Relaxed structures from a DFT study of interstitial K in GaAl7N8 (Cm)

They can include metastable forms and reference structures, such as a clean host or a free molecule. Learned potentials proposed many of the starting structures, and made any amorphous part.

A periodic cell (Al28Ga4KN32, charge +1), relaxed in r2SCAN with forces of up to 0.13 eV/Å left:
65
Lattice="-5.0094 -6.2314 -5.3961 5.0094 -6.2314 5.3961 -5.0098 -6.2314 5.3975" pbc="T T T"
Al -4.988 -7.766 -2.696
Al -7.401 -9.383 -1.768
N -4.355 -9.261 -1.797
Al -2.504 -9.276 -1.751
N -4.398 -6.219 -1.769
Al -2.473 -6.215 -1.778
Al -2.399 -3.13 -1.784
N -1.591 -3.073 -0.062
N -6.871 -12.458 -0.001
N -1.902 -12.453 -0.005
Ga -9.975 -12.429 -0.024
N -6.915 -9.387 0.019
Ga -4.972 -9.331 0.022
N -1.871 -9.318 0.014
N -1.791 -6.21 -0.015
N -4.354 -10.951 0.881
Al -7.481 -10.925 0.909
Al -2.465 -10.893 0.879
N 0.652 -10.877 0.919
N 0.642 -7.907 0.934
N -4.367 -7.69 0.878
Al -2.456 -7.73 0.884
Al -1.231 -4.694 0.874
N 0.629 -4.673 0.888
N 0.65 -1.498 0.947
Al -4.978 -14.073 2.647
Al -4.998 -10.915 2.642
Al -4.977 -7.752 2.645
N -1.875 -14.075 2.652
N -6.871 -14.015 2.697
N -6.886 -10.918 2.694
N -1.854 -10.915 2.675
Al 0.047 -10.914 2.698
N -1.861 -7.776 2.669
Al 0.028 -7.829 2.696
N -1.598 -4.684 2.751
Al 0.326 -4.685 2.849
N -4.361 -12.493 3.431
N -4.381 -9.337 3.445
Al -2.49 -12.504 3.488
Al -2.524 -9.337 3.46
N -4.352 -6.182 3.503
N -4.391 -15.653 3.554
N 0.663 -9.375 3.599
N 0.63 -6.336 3.637
Al 2.48 -6.316 3.638
Al -2.399 -6.206 3.572
Ga -4.766 -12.632 5.272
N -2.099 -12.619 5.289
Al -0.189 -12.508 5.342
N -2.24 -9.257 5.304
Ga -0.303 -9.28 5.272
Al -4.658 -9.221 5.285
Al -4.981 -15.619 5.383
Al 0.039 -6.27 5.408
Al 2.637 -7.795 6.239
Al -2.502 -14.101 6.309
Al -2.336 -10.954 6.267
N -0.42 -10.942 6.294
N 0.657 -7.859 6.258
Al -2.509 -7.713 6.323
K 1.643 -10.321 6.626
N -1.865 -14.021 8.082
N -2.176 -10.919 8.226
Al -0.302 -10.948 8.179

A periodic cell (Al28Ga4KN32, charge -1), relaxed in r2SCAN with forces of up to 0.10 eV/Å left:
65
Lattice="-5.0094 -6.2314 -5.3961 5.0094 -6.2314 5.3961 -5.0098 -6.2314 5.3975" pbc="T T T"
Al -5.017 -7.722 -2.805
Al -7.48 -9.428 -1.836
N -4.382 -9.254 -1.844
Al -2.527 -9.289 -1.796
N -4.385 -6.259 -1.779
Al -2.497 -6.259 -1.8
Al -2.527 -3.228 -1.796
N -6.903 -9.381 -0.065
N -1.884 -9.389 -0.004
Ga -4.985 -9.307 -0.018
Al -4.978 -6.26 0.007
N -1.966 -6.259 0.006
N -1.884 -3.13 -0.004
N -6.543 -12.49 0.056
Al -4.6 -12.491 0.153
Ga -0.36 -12.49 0.433
N 0.613 -7.869 0.749
N 0.613 -4.648 0.749
Al -7.315 -10.936 0.912
Al -2.533 -10.923 0.922
Al -2.469 -7.816 0.939
Al -2.469 -4.703 0.939
N -4.416 -10.8 0.997
N -4.392 -7.738 1.005
Al -0.007 -11.027 2.591
Al 0.246 -7.976 2.555
Al 0.246 -4.542 2.555
Al -4.965 -14.095 2.739
N -1.929 -14.086 2.716
N -6.842 -14.02 2.742
N -6.842 -10.961 2.743
Al -4.965 -10.885 2.74
N -1.93 -10.893 2.717
Al -5.31 -7.839 2.671
N -1.709 -7.834 2.672
N -1.708 -4.683 2.672
N 0.553 -6.259 3.381
N -4.353 -12.49 3.524
Al 2.571 -6.259 3.53
N -4.41 -15.727 3.561
Al -2.466 -12.49 3.561
N 0.627 -9.494 3.552
N -4.41 -9.253 3.562
Al -2.472 -9.32 3.56
Al -1.239 -6.259 3.575
K -3.424 -6.254 3.942
Al -4.969 -15.684 5.349
Ga -5.038 -12.49 5.335
N -1.894 -9.369 5.331
Al -4.97 -9.296 5.349
N -1.88 -12.49 5.371
Ga 0.023 -9.446 5.379
N 2.282 -6.261 5.352
Al -2.538 -14.082 6.161
Al -2.538 -10.899 6.161
N -4.173 -17.072 6.281
N -4.175 -7.907 6.28
Al -2.307 -7.814 6.308
Al 2.474 -7.83 6.318
N 0.617 -11.013 6.402
N 0.592 -7.951 6.392
N -2.172 -14.19 7.966
N -2.173 -10.79 7.966
Al -0.302 -10.91 8.067
N -0.552 -12.49 9.077

A periodic cell (Al28Ga4KN32, charge -1), relaxed in r2SCAN with forces of up to 0.20 eV/Å left:
65
Lattice="-5.0094 -6.2314 -5.3961 5.0094 -6.2314 5.3961 -5.0098 -6.2314 5.3975" pbc="T T T"
Al -4.982 -7.74 -2.636
Al -2.369 -6.254 -1.931
Al -2.508 -9.376 -1.824
N -4.391 -9.331 -1.813
N -4.286 -6.197 -1.794
Al -2.469 -3.094 -1.767
Al -4.998 -12.449 0.044
N -1.932 -9.417 -0.028
Al -0.058 -9.411 -0.016
N -7.004 -9.318 0.042
Ga -5.046 -9.261 0.011
N -2.032 -6.294 -0.015
N -1.785 -3.021 -0.023
Al -3.92 -6.188 0.055
Al -7.524 -10.922 0.881
N -4.442 -10.87 0.879
Al -2.554 -10.938 0.887
N 0.621 -10.875 0.889
N -4.311 -7.739 0.926
N 0.373 -7.954 1.02
Al -2.364 -7.914 0.973
Al -2.091 -4.564 1.006
N 0.558 -1.484 0.987
N -4.097 -13.697 1.073
N 0.116 -4.69 1.055
Al -5.059 -14.05 2.626
Al -5.114 -10.863 2.621
Al -5.086 -7.727 2.628
N -6.933 -14.085 2.667
N -6.968 -10.876 2.66
N -1.948 -10.938 2.694
Al 0.072 -10.886 2.654
N -1.867 -14.005 2.788
N -1.95 -7.834 2.793
Al -0.06 -7.847 2.826
N -1.929 -4.663 2.901
Al -0.099 -4.678 2.888
N -4.594 -9.307 3.429
Al -2.757 -12.52 3.532
N -4.646 -12.441 3.484
N -4.427 -6.216 3.535
N -4.452 -15.551 3.609
Al -2.549 -15.543 3.645
Al -2.728 -9.378 3.552
N 0.657 -9.367 3.612
Al -2.545 -6.252 3.648
N 0.582 -6.252 3.637
Al 2.488 -6.235 3.59
K -0.962 -11.149 5.04
N 3.104 -6.174 5.345
Ga -4.931 -12.56 5.395
N -2.769 -12.531 5.416
N -2.855 -9.518 5.367
Al -4.834 -9.285 5.363
N -1.909 -6.276 5.434
Ga 0.148 -9.022 5.622
Al -2.478 -7.935 6.246
Al -2.717 -14.08 6.348
Al 2.707 -7.726 6.324
Al -3.025 -10.981 6.43
N 0.991 -10.86 6.419
N -1.953 -10.932 8.012
Al 0.039 -10.87 8.024
N -1.967 -13.991 8.061
Ga 0.008 -12.446 10.772

A periodic cell (Al56Ga8KN64, charge +1), relaxed in r2SCAN with forces of up to 0.19 eV/Å left:
129
Lattice="-10.0192 -6.2314 0.0014 10.0192 -6.2314 -0.0014 -0.0004 -6.2314 10.7936" pbc="T T T"
Ga -4.998 -9.328 0.001
N -1.917 -9.332 0.005
N -6.936 -6.231 0.007
Al -5.024 -6.231 0.028
N -1.94 -6.231 0.012
Ga -4.998 -3.134 0.001
N -1.917 -3.13 0.005
Al 2.416 -10.889 0.839
Al -7.603 -7.805 0.84
Al -2.503 -10.897 0.911
N 0.54 -10.871 0.885
Al -2.481 -7.784 0.926
N 0.684 -7.833 0.851
Al 2.57 -7.793 0.869
N 5.618 -7.767 0.927
Al 7.516 -7.797 0.91
Al -2.481 -4.678 0.926
Al 2.57 -4.669 0.869
N 5.618 -4.695 0.927
N 0.684 -4.63 0.852
N 0.541 -1.591 0.885
N -4.393 -7.733 0.992
N -4.392 -4.729 0.993
N 2.878 -10.777 2.6
Al 4.716 -10.838 2.648
N -7.141 -7.918 2.602
Al -5.303 -7.857 2.649
Al 0.17 -7.945 2.594
Al 0.17 -4.517 2.595
Al 0.031 -13.994 2.704
Al -4.997 -10.894 2.707
N -1.895 -10.896 2.703
Al 0.031 -10.931 2.704
N -1.71 -7.807 2.682
N 3.099 -7.778 2.704
Al 5.022 -7.8 2.705
N 8.125 -7.799 2.702
N -1.71 -4.656 2.683
N 3.1 -4.685 2.704
Al -2.476 -12.463 3.6
N 0.603 -12.463 3.599
Al 2.593 -12.463 3.576
Al -7.537 -9.372 3.625
N 0.62 -9.377 3.61
N 5.601 -9.413 3.571
Al 7.538 -9.362 3.575
N -4.418 -9.282 3.573
Al -2.481 -9.333 3.576
Al 2.482 -9.323 3.623
N -5.5 -6.232 3.576
Al -1.261 -6.232 3.619
N 0.581 -6.231 3.591
Al 2.545 -6.231 3.589
N 5.63 -6.231 3.56
N 0.621 -3.085 3.61
K -3.391 -6.231 3.67
Ga -5.003 -12.463 5.4
N -1.908 -12.463 5.4
Al 0.023 -12.462 5.393
N 3.123 -9.372 5.4
Al 5.031 -9.379 5.388
N 8.037 -9.37 5.392
Ga 9.982 -9.355 5.415
N -6.896 -9.322 5.402
Al -4.988 -9.316 5.39
N -1.982 -9.325 5.393
Ga -0.037 -9.339 5.417
N 3.031 -6.232 5.4
N 2.803 -12.463 5.524
Ga 4.699 -12.463 5.516
N -1.668 -6.231 5.458
Al 0.227 -6.231 5.591
Al 2.416 -14.053 6.343
Al -2.5 -14.017 6.304
N 0.543 -14.015 6.339
Al -7.447 -10.871 6.327
N -4.402 -10.861 6.316
Al -2.5 -10.909 6.304
N 0.543 -10.909 6.339
Al 2.417 -10.872 6.343
N 5.639 -10.929 6.285
Al 7.552 -10.931 6.311
N -4.38 -7.764 6.287
Al -2.467 -7.763 6.313
Al 2.572 -7.824 6.325
N 5.617 -7.833 6.314
N 0.691 -7.813 6.369
N 0.691 -4.649 6.369
Al 0.015 -17.125 8.121
Al -4.991 -14.022 8.11
N -1.917 -14.016 8.108
Al -0.024 -14.018 8.109
N 3.115 -14.034 8.095
N -6.884 -10.901 8.112
Al -4.991 -10.903 8.11
N -1.917 -10.91 8.108
Al -0.023 -10.907 8.109
N 3.115 -10.891 8.095
Al 5.014 -10.904 8.089
N 8.133 -10.909 8.101
Al -5.005 -7.79 8.091
N -1.887 -7.786 8.103
Al 0.015 -7.801 8.121
N 3.136 -7.793 8.11
N 0.628 -12.463 8.945
N 0.632 -6.231 8.949
Al -2.493 -15.578 8.995
N 0.596 -15.571 8.992
Al 2.506 -15.575 8.984
Al -7.485 -12.463 8.991
N -4.417 -12.462 9.021
Al -2.518 -12.463 9.004
Al 2.53 -12.463 8.977
N 5.603 -12.462 8.981
Al 7.499 -12.463 8.985
N 0.596 -9.354 8.992
N 5.641 -9.351 8.955
N -4.378 -9.342 8.957
Al -2.493 -9.348 8.995
Al 2.506 -9.35 8.985
Al -0.016 -15.577 10.762
N 3.073 -15.588 10.763
Ga 0.017 -12.462 10.773
N 3.137 -12.463 10.775
Al 5.037 -12.462 10.786
N 8.023 -12.463 10.785
Ga 9.966 -12.463 10.767
Al -0.016 -9.348 10.763
N 3.074 -9.338 10.764

A periodic cell (Al56Ga8KN64, charge -1), relaxed in r2SCAN with forces of up to 0.18 eV/Å left:
129
Lattice="-10.0192 -6.2314 0.0014 10.0192 -6.2314 -0.0014 -0.0004 -6.2314 10.7936" pbc="T T T"
N -1.939 -9.323 0.007
Al -5.042 -6.231 0.016
N -1.958 -6.231 0.013
N 8.01 -6.231 0.003
N -1.939 -3.139 0.007
Al 2.415 -10.883 0.836
Al -7.603 -7.811 0.838
Al -2.515 -10.894 0.924
N 0.546 -10.868 0.873
Al -2.498 -7.779 0.943
N 0.667 -7.834 0.856
Al 2.556 -7.784 0.89
N 5.608 -7.786 0.893
Al 7.504 -7.799 0.923
Al -2.498 -4.683 0.943
Al 2.556 -4.679 0.892
N 5.608 -4.676 0.893
N 0.667 -4.629 0.857
N 0.546 -1.594 0.873
N -4.414 -7.731 0.982
N -4.414 -4.731 0.983
N 2.867 -10.772 2.605
Al 4.71 -10.831 2.647
N -7.151 -7.924 2.607
Al -5.307 -7.864 2.649
Al 0.167 -7.896 2.612
Al 0.168 -4.568 2.613
N -1.829 -10.855 2.683
Al 0.065 -10.904 2.696
Al -9.954 -7.791 2.698
N -1.739 -7.801 2.695
N 3.109 -7.774 2.698
Al 5.037 -7.768 2.703
N 8.19 -7.839 2.682
N -1.738 -4.662 2.695
N 3.11 -4.689 2.699
Al 5.039 -4.694 2.702
N 5.877 -6.231 3.316
Al -2.353 -12.462 3.541
N 0.542 -6.232 3.519
N 0.605 -12.463 3.588
Al 2.594 -12.463 3.574
Al -7.535 -9.401 3.626
N 0.624 -9.354 3.609
N 5.591 -9.408 3.561
Al 7.529 -9.36 3.568
N -4.428 -9.287 3.564
Al -2.49 -9.334 3.57
Al 2.484 -9.294 3.624
N -5.501 -6.232 3.566
N 0.624 -3.109 3.609
K -3.393 -6.228 3.729
Al -1.257 -6.232 3.673
Al 2.737 -6.232 3.766
Ga 4.944 -6.232 5.155
N -1.882 -12.463 5.38
Al 0.028 -12.462 5.39
Al -5.005 -9.361 5.389
Ga -0.083 -9.371 5.409
N 3.096 -9.362 5.413
N 8.002 -9.351 5.382
N -6.923 -9.332 5.415
N -2.017 -9.343 5.384
Al 5.014 -9.332 5.387
Ga 9.937 -9.323 5.407
N 2.799 -12.463 5.521
Ga 4.693 -12.463 5.518
N -1.649 -6.232 5.496
N 2.281 -6.231 5.549
Al 0.384 -6.231 5.608
Al 2.403 -14.056 6.34
Al -2.529 -13.997 6.285
N 0.536 -13.995 6.339
N -4.396 -10.882 6.303
Al -2.53 -10.928 6.285
N 0.536 -10.93 6.339
Al 2.404 -10.869 6.339
N 5.626 -10.921 6.272
Al 7.564 -10.928 6.314
N -4.393 -7.774 6.274
Al -2.455 -7.766 6.315
N 5.624 -7.813 6.302
Al -7.591 -10.844 6.362
N 0.537 -7.919 6.433
Al 2.428 -7.849 6.361
N 0.536 -4.543 6.433
N -1.929 -14.007 8.102
Al -0.039 -14.015 8.107
N 3.096 -14.033 8.096
N -6.92 -10.895 8.118
Al -5.022 -10.921 8.061
N -1.929 -10.918 8.102
Al -0.039 -10.91 8.107
N 3.096 -10.893 8.096
Al 5.002 -10.895 8.075
N 8.07 -10.901 8.134
Al -5.017 -7.799 8.076
N -1.949 -7.793 8.136
N 3.099 -7.8 8.117
Al 4.998 -7.773 8.06
Al -0.056 -17.106 8.152
Al -0.057 -7.82 8.152
N -4.411 -9.362 8.939
N 5.608 -9.333 8.938
N 0.588 -6.232 8.949
Al -2.53 -15.557 8.997
N 0.57 -15.558 9.014
Al 2.481 -15.574 8.992
Al -7.525 -12.463 8.98
N -4.442 -12.463 9.012
Al -2.542 -12.462 9.001
N 0.614 -12.463 8.95
Al 2.516 -12.463 8.983
N 5.568 -12.463 8.975
Al 7.459 -12.463 9.002
Al -2.53 -9.367 8.998
N 0.57 -9.368 9.014
Al 2.48 -9.352 8.992
Ga -5.016 -15.556 10.779
Al -0.038 -15.567 10.777
N 3.057 -15.579 10.765
N -6.953 -12.463 10.793
Ga 0.005 -12.462 10.781
N 3.126 -12.463 10.779
Al 5.028 -12.462 10.788
Ga 9.952 -12.463 10.776
Ga -5.016 -9.369 10.779
Al -0.038 -9.358 10.777
N 3.057 -9.347 10.766

A periodic cell (Al28Ga4KN32, charge +1), relaxed in HSE06:
65
Lattice="-5.0094 -6.2314 -5.3961 5.0094 -6.2314 5.3961 -5.0098 -6.2314 5.3975" pbc="T T T"
Al -4.998 -7.78 -2.705
Al -7.459 -9.427 -1.84
N -4.372 -9.27 -1.798
Al -2.52 -9.278 -1.783
N -4.405 -6.259 -1.789
Al -2.506 -6.259 -1.806
Al -2.52 -3.239 -1.783
N -6.655 -12.49 0.029
N -6.954 -9.41 -0.041
N -1.889 -9.373 -0.006
Ga -5.015 -9.334 0.009
Al -4.977 -6.259 0.019
N -1.966 -6.259 -0.005
N -1.889 -3.145 -0.006
N -2.246 -12.49 0.128
Ga -0.302 -12.49 0.102
Al -4.703 -12.49 0.176
N 0.617 -7.87 0.775
N 0.617 -4.647 0.775
Al -7.438 -10.971 0.892
N 0.629 -10.965 0.881
Al -2.446 -7.814 0.931
Al -2.446 -4.704 0.931
N 0.629 -1.553 0.881
N -4.384 -10.86 0.974
Al -2.532 -10.856 0.957
N -4.389 -7.76 0.998
Al 0.299 -7.974 2.59
Al -5.325 -7.885 2.638
Al 0.299 -4.544 2.59
Al -4.989 -14.076 2.728
N -1.883 -14.068 2.711
N -6.882 -14.018 2.701
N -6.883 -10.963 2.701
Al 0.011 -10.97 2.692
Al -4.99 -10.905 2.728
N -1.883 -10.913 2.711
N -1.647 -7.839 2.666
N -1.647 -4.678 2.666
N -4.365 -12.49 3.529
N -4.41 -15.706 3.556
Al -2.471 -12.49 3.573
N 0.638 -9.479 3.598
N -4.41 -9.275 3.556
Al -2.45 -9.323 3.556
K -3.381 -6.259 3.595
Al -1.209 -6.259 3.591
N 0.615 -6.259 3.575
Al 2.62 -6.259 3.569
Al -4.995 -15.663 5.349
Ga -5.036 -12.49 5.344
Al -4.995 -9.318 5.349
N -1.878 -12.49 5.378
Ga -0.005 -9.415 5.405
N -1.944 -9.339 5.355
Al -2.539 -14.073 6.172
Al -2.538 -10.908 6.172
Al -2.428 -7.778 6.289
N 0.62 -10.989 6.394
N 0.625 -7.89 6.37
Al 2.477 -7.893 6.353
N -2.195 -14.184 7.994
Al -0.315 -10.864 8.034
N -2.195 -10.797 7.994
N -0.506 -12.49 8.963

A periodic cell (Al28Ga4KN32, charge -1), relaxed in HSE06:
65
Lattice="-5.0094 -6.2314 -5.3961 5.0094 -6.2314 5.3961 -5.0098 -6.2314 5.3975" pbc="T T T"
Al -5.017 -7.726 -2.798
Al -7.478 -9.428 -1.837
N -4.382 -9.259 -1.839
Al -2.526 -9.29 -1.796
N -4.385 -6.259 -1.779
Al -2.496 -6.259 -1.799
Al -2.526 -3.228 -1.796
N -6.901 -9.382 -0.066
N -1.884 -9.391 -0.004
Ga -4.985 -9.305 -0.013
Al -4.98 -6.259 0.008
N -1.964 -6.259 0.007
N -1.885 -3.127 -0.004
N -6.551 -12.49 0.052
Al -4.607 -12.491 0.156
Ga -0.343 -12.49 0.424
N 0.612 -7.874 0.745
N 0.612 -4.644 0.745
Al -7.314 -10.935 0.913
Al -2.535 -10.923 0.922
Al -2.466 -7.818 0.937
Al -2.466 -4.7 0.937
N -4.417 -10.799 1
N -4.391 -7.737 1.005
Al -0.008 -11.024 2.597
Al 0.245 -7.979 2.552
Al 0.245 -4.539 2.551
Al -4.964 -14.099 2.744
N -1.93 -14.088 2.716
N -6.843 -14.02 2.744
N -6.842 -10.961 2.744
Al -4.963 -10.882 2.744
N -1.93 -10.893 2.717
Al -5.312 -7.839 2.672
N -1.708 -7.833 2.671
N -1.707 -4.684 2.67
N 0.55 -6.259 3.375
N -4.355 -12.491 3.527
Al 2.572 -6.259 3.531
N -4.409 -15.731 3.565
Al -2.465 -12.49 3.559
N 0.627 -9.491 3.557
Al -2.47 -9.32 3.559
N -4.41 -9.25 3.565
Al -1.235 -6.259 3.574
K -3.426 -6.254 3.925
Ga -5.037 -12.491 5.337
N -1.892 -9.367 5.33
Al -4.971 -9.289 5.35
Al -4.97 -15.692 5.35
N -1.882 -12.49 5.369
Ga 0.024 -9.445 5.382
N 2.27 -6.26 5.351
Al -2.537 -14.082 6.159
Al -2.537 -10.899 6.159
N -4.173 -17.083 6.282
N -4.175 -7.897 6.282
Al -2.306 -7.814 6.309
Al 2.473 -7.828 6.318
N 0.618 -11.012 6.401
N 0.591 -7.951 6.397
N -2.172 -14.19 7.964
N -2.172 -10.791 7.964
Al -0.304 -10.911 8.067
N -0.555 -12.49 9.078

A periodic cell (Al28Ga4KN32, net moment 1 μB), relaxed in HSE06 with forces of up to 0.17 eV/Å left:
65
Lattice="-5.0094 -6.2314 -5.3961 5.0094 -6.2314 5.3961 -5.0098 -6.2314 5.3975" pbc="T T T"
Al -5.003 -7.744 -2.762
Al -7.471 -9.429 -1.841
N -4.38 -9.261 -1.826
Al -2.524 -9.284 -1.794
N -4.389 -6.259 -1.781
Al -2.497 -6.259 -1.8
Al -2.524 -3.234 -1.794
N -6.929 -9.393 -0.058
N -2.541 -12.49 0.036
N -1.885 -9.378 -0.01
Ga -5.003 -9.31 -0.007
Al -4.981 -6.258 0.012
N -1.962 -6.259 0.003
N -1.885 -3.139 -0.01
N -6.575 -12.49 0.053
Al -4.581 -12.491 0.144
Ga -0.361 -12.49 0.283
N 0.617 -7.869 0.763
N 0.617 -4.649 0.762
Al -7.364 -10.955 0.901
Al -2.549 -10.862 0.943
N 0.741 -10.901 0.87
Al -2.457 -7.812 0.936
Al -2.456 -4.705 0.936
N 0.741 -1.616 0.87
N -4.406 -10.819 0.979
N -4.389 -7.742 1.003
Al 0.006 -11.005 2.635
Al 0.26 -7.973 2.571
Al 0.26 -4.544 2.57
Al -4.981 -14.088 2.727
N -1.904 -14.081 2.705
N -6.864 -14.018 2.722
N -6.864 -10.962 2.722
Al -4.98 -10.893 2.727
N -1.904 -10.9 2.704
Al -5.315 -7.859 2.658
N -1.687 -7.828 2.673
N -1.686 -4.69 2.674
N -4.358 -12.49 3.519
N 0.591 -6.258 3.472
Al 2.599 -6.258 3.541
N -4.409 -15.715 3.556
Al -2.464 -12.49 3.557
N 0.629 -9.488 3.569
N -4.41 -9.265 3.557
Al -2.462 -9.32 3.555
Al -1.214 -6.259 3.598
K -3.406 -6.26 3.835
Al -4.979 -15.67 5.344
Ga -5.033 -12.491 5.337
N -1.92 -9.356 5.339
Al -4.979 -9.31 5.345
N -1.882 -12.49 5.365
Ga 0.006 -9.439 5.389
Al -2.535 -14.075 6.166
Al -2.535 -10.905 6.166
Al 2.46 -7.887 6.339
Al -2.355 -7.794 6.296
N 0.621 -11.006 6.399
N 0.604 -7.931 6.376
N -2.179 -14.185 7.978
N -2.179 -10.795 7.977
Al -0.305 -10.891 8.054
N -0.529 -12.491 9.05

A periodic cell (Al28Ga4KN32, charge -3, net moment 2 μB), relaxed in HSE06 with forces of up to 0.11 eV/Å left:
65
Lattice="-5.0094 -6.2314 -5.3961 5.0094 -6.2314 5.3961 -5.0098 -6.2314 5.3975" pbc="T T T"
Al -4.938 -7.79 -2.739
N -4.409 -6.235 -1.901
Al -2.452 -9.326 -1.763
Al -2.452 -3.143 -1.763
N -4.324 -9.219 -1.713
Al -2.401 -6.235 -1.75
N -6.908 -12.466 0.032
N -1.976 -12.466 0.042
Ga -0.028 -12.466 0.011
N -6.981 -9.343 -0.012
Ga -5.082 -9.286 0.014
N -1.897 -9.336 0.049
Al 0.032 -9.266 0.037
Al -4.717 -6.235 0.021
Al 0.032 -3.203 0.037
N -1.897 -3.133 0.049
Al -4.996 -12.466 0.059
N -2.669 -6.235 0.085
N -4.425 -10.843 0.807
Al -7.545 -10.888 0.89
N 0.602 -10.899 0.86
N 0.602 -1.57 0.86
Al -2.538 -10.923 0.962
Al -2.658 -7.875 0.961
N -4.504 -7.834 1.048
Al -2.658 -4.595 0.961
N 0.791 -8.15 1.237
K -0.595 -6.235 1.245
N 0.791 -4.32 1.237
Al -4.992 -14.051 2.617
Al -4.992 -10.882 2.617
N -1.796 -14.097 2.698
N -6.912 -14.047 2.651
N -3.949 -12.466 2.664
N -6.912 -10.885 2.651
Al 0.071 -10.911 2.657
N -1.796 -10.835 2.698
Al -5.036 -7.788 2.788
N -1.884 -7.818 2.755
N -1.884 -4.651 2.755
Al 0.086 -7.953 2.884
Al 0.086 -4.516 2.885
N -4.406 -15.587 3.6
Al -2.519 -15.555 3.613
Al -2.295 -12.466 3.566
Al -2.519 -9.377 3.613
N -4.406 -9.345 3.6
N -4.367 -6.235 3.59
Al -2.478 -6.235 3.64
Al 2.48 -6.235 3.646
N 0.685 -9.482 3.683
N 0.58 -6.235 3.652
Ga -4.675 -12.466 4.462
N -1.731 -12.466 5.434
N -1.971 -9.358 5.384
Ga -0.072 -9.415 5.41
N 0.584 -7.858 6.203
Al -2.476 -14 6.333
Al -2.476 -10.933 6.332
Al -2.535 -7.813 6.286
N 0.505 -10.867 6.444
Al 2.472 -7.778 6.358
N -1.889 -14.007 8.195
N -1.889 -10.925 8.195
Al -0.027 -10.913 8.184

A periodic cell (Al28Ga4KN32, charge -2, net moment 1 μB), relaxed in HSE06:
65
Lattice="-5.0094 -6.2314 -5.3961 5.0094 -6.2314 5.3961 -5.0098 -6.2314 5.3975" pbc="T T T"
Al -4.967 -7.805 -2.748
N -4.485 -6.233 -1.909
Al -2.455 -9.315 -1.762
Al -2.53 -6.234 -1.771
Al -2.455 -3.152 -1.762
N -4.332 -9.235 -1.729
N -6.918 -12.465 0.029
Al -5.011 -12.465 0.038
N -1.971 -12.465 0.046
Ga -0.025 -12.465 0.018
N -6.977 -9.356 -0.007
Ga -5.078 -9.329 0.015
N -1.914 -9.324 0.046
Al 0.017 -9.243 0.027
Al -4.774 -6.233 0.018
Al 0.017 -3.224 0.028
N -1.914 -3.143 0.046
N -2.733 -6.233 0.071
N -4.409 -10.886 0.843
Al -7.55 -10.895 0.893
Al -2.515 -10.902 0.934
N 0.594 -10.878 0.864
N 0.594 -1.588 0.864
Al -2.702 -7.874 0.953
N -4.556 -7.84 1.036
Al -2.703 -4.592 0.953
N 0.787 -8.061 1.162
N 0.787 -4.404 1.165
K -0.706 -6.232 1.33
Al -4.983 -14.063 2.63
Al -4.982 -10.868 2.632
Al 0.043 -10.893 2.648
N -1.819 -14.1 2.684
N -6.916 -14.022 2.665
N -6.916 -10.908 2.666
N -1.819 -10.83 2.684
N -1.903 -7.822 2.75
Al 0.102 -7.94 2.848
Al -5.044 -7.793 2.795
N -1.903 -4.645 2.75
Al 0.102 -4.526 2.85
N -3.996 -12.466 2.923
Al -2.257 -12.465 3.533
N -4.406 -15.579 3.605
Al -2.52 -15.565 3.616
N -4.406 -9.351 3.605
Al -2.52 -9.365 3.615
N -4.382 -6.234 3.59
Al -2.498 -6.233 3.644
N 0.578 -6.234 3.645
N 0.677 -9.463 3.665
Al 2.477 -6.233 3.65
Ga -4.956 -12.468 4.522
N -1.846 -12.465 5.399
Ga -0.069 -9.369 5.41
N -1.967 -9.343 5.389
N 0.601 -7.813 6.238
Al -2.45 -14.016 6.349
Al -2.45 -10.913 6.349
Al -2.541 -7.804 6.288
Al 2.494 -7.796 6.331
N 0.453 -10.858 6.432
N -1.898 -14.013 8.201
N -1.898 -10.917 8.201
Al -0.035 -10.906 8.191

A periodic cell (Al28Ga4KN32, charge +1), relaxed in DD-RSH-CAM:
65
Lattice="-5.0094 -6.2314 -5.3961 5.0094 -6.2314 5.3961 -5.0098 -6.2314 5.3975" pbc="T T T"
Al -4.998 -7.78 -2.704
Al -7.459 -9.424 -1.838
N -4.369 -9.271 -1.803
Al -2.52 -9.279 -1.786
N -4.406 -6.259 -1.788
Al -2.506 -6.259 -1.806
Al -2.52 -3.238 -1.786
N -6.656 -12.49 0.028
N -6.953 -9.41 -0.041
N -1.892 -9.373 -0.006
Ga -5.011 -9.336 0.008
Al -4.98 -6.259 0.02
N -1.965 -6.259 -0.005
N -1.892 -3.145 -0.006
N -2.243 -12.49 0.126
Ga -0.3 -12.49 0.098
Al -4.706 -12.49 0.176
N 0.619 -7.874 0.779
N 0.62 -4.644 0.779
Al -7.439 -10.97 0.892
N 0.627 -10.962 0.882
Al -2.446 -7.813 0.93
Al -2.446 -4.705 0.93
N 0.627 -1.556 0.882
N -4.382 -10.865 0.975
Al -2.533 -10.859 0.957
N -4.391 -7.758 0.998
Al 0.293 -7.975 2.59
Al -5.322 -7.883 2.64
Al 0.293 -4.543 2.59
Al -4.99 -14.074 2.726
N -1.883 -14.068 2.71
N -6.883 -14.017 2.701
N -6.884 -10.963 2.701
Al 0.011 -10.969 2.693
Al -4.991 -10.907 2.726
N -1.883 -10.913 2.71
N -1.649 -7.839 2.667
N -1.648 -4.679 2.667
N -4.365 -12.49 3.528
N -4.412 -15.703 3.558
Al -2.472 -12.49 3.574
N 0.64 -9.478 3.593
N -4.412 -9.278 3.557
Al -2.45 -9.325 3.558
K -3.378 -6.259 3.592
Al -1.21 -6.259 3.591
N 0.61 -6.259 3.575
Al 2.626 -6.259 3.568
Ga -5.031 -12.49 5.346
Al -4.997 -9.319 5.35
Al -4.997 -15.662 5.35
N -1.882 -12.49 5.379
Ga -0.001 -9.413 5.404
N -1.944 -9.339 5.355
Al -2.539 -14.075 6.176
Al -2.538 -10.906 6.176
Al -2.429 -7.78 6.288
N 0.619 -10.991 6.394
N 0.627 -7.884 6.371
Al 2.477 -7.89 6.353
N -2.19 -14.184 7.994
Al -0.312 -10.866 8.036
N -2.189 -10.797 7.995
N -0.504 -12.49 8.959
